Task: estimate the HSE06 result for O_i near the o-HfO2(100)/a-SiO2 interface (4.8 Å from interface 1 in a-SiO2, bonded to 2 Si for q = 0 and to 2 Si for q = -2) (remark: one site in one model; a metastable level; the defect moves or rebonds away from this site; its depth differs with its charge; this method missed its lab check; includes rebonding).
Answer: vertical level for charge -1 → -2 above the VBM of orthorhombic HfO2 4.87 eV, reorganisation energy released in charge state -2 after vertical charge transition from -1 2.33 eV, vertical level for charge -2 → -1 above the VBM of orthorhombic HfO2 0.51 eV, reorganisation energy released in charge state -1 after vertical charge transition from -2 2.03 eV and mass-weighted structural difference between the equilibrium geometries in charge states -1 and -2 9.2 amu^½ Å